1. Pt3Cd2 [P-3m1]: PET-MAD-S 1.6 (machine-learned potential) lowest zone-centre optic mode frequency (negative when imaginary) 44.24 cm-1
2. RuRhPt2 [P4/mmm]: LDA lowest zone-centre optic mode frequency (negative when imaginary) 132.5 cm-1
3. CaCu2GaSi [I4mm]: PBEsol lowest zone-centre optic mode frequency (negative when imaginary) 69.16 cm-1, phonon-limited in-plane resistivity ρ_ab at 300 K 17.23 uOhm cm, phonon resistivity ρ_ph parallel to c at T = 300 K 11.02 uOhm cm, EPC constant λ 0.465, mean free path l_e of conduction electrons at 300 K 7.617 nm
4. Ga5N2Sb3 [Imm2]: PBEsol lowest zone-centre optic mode frequency (negative when imaginary) -39.59 cm-1
5. Zn2CdHgS3Se [Amm2], +1.5% biaxial strain in the (100) plane: r2SCAN lowest zone-centre optic mode frequency (negative when imaginary) 28.44 cm-1
6. EuLiSF [P4/nmm]: HSE12s lowest zone-centre optic mode frequency (negative when imaginary) 82.20 cm-1
7. MgCd2ZnSO3 [Pm], +1.6% uniaxial strain along [010], other dimensions held: r2SCAN lowest zone-centre optic mode frequency (negative when imaginary) 65.47 cm-1
8. Na4OCl2 [I4/mmm]: PBEsol lowest zone-centre optic mode frequency (negative when imaginary) 66.99 cm-1, mean clamped-ion dielectric constant 2.735, orientationally averaged refractive index in the long-wavelength limit 1.654, linear birefringence (e-ray index minus o-ray index) -0.009
9. Sb2S2Te [R3m]: r2SCAN+rVV10 lowest zone-centre optic mode frequency (negative when imaginary) 35.12 cm-1
10. HfZr2 [P6/mmm], -0.5% biaxial strain in the (0001) plane: HSE06 lowest zone-centre optic mode frequency (negative when imaginary) 107.9 cm-1
11. RhNiHg2 [P4/mmm]: MACE-MPA-0 (machine-learned potential) (remark: doubtful: it relaxed to a cell whose proportions differ from the given one's by over 8%) lowest zone-centre optic mode frequency (negative when imaginary) 49.18 cm-1
12. TiGaSi [Cmcm], at 6 GPa: PBEsol lowest zone-centre optic mode frequency (negative when imaginary) 120.3 cm-1